ZnAs (100) (Pbca) covered by LaBi (100) (Fm-3m); r2SCAN+rVV10; shortest distance across the interface: 2.76 Å; interfacial dipole energy: -1.04 eV
Cmc21 Si2N2O(010) on P63/mmc Ti(10-10); r2SCAN+rVV10 (remark: an idealized interface; this method failed its lab check); inverse interface capacitance 1/Ci (ions relaxed): -1.1 m²/F; interface contribution to EOT (relaxed ions): -0.4 Å
BiAl0.75Sc0.25O3/LaAl0.25Sc0.75O3 interface (substrate: SrTiO3(001)); a dielectric-dependent hybrid + spin-orbit coupling; valence band offset Ev(BiAl0.75Sc0.25O3) − Ev(LaAl0.25Sc0.75O3): 0.967 eV; computed bandgap of BiAl0.75Sc0.25O3: 2.890 eV; computed bandgap of LaAl0.25Sc0.75O3: 6.288 eV
a-B0.8La0.2O1.5/4H-SiC insulator-semiconductor interface; r2SCAN with hybrid band edges (remark: a learned potential made the glass); VBO (barrier for holes): 2.427 eV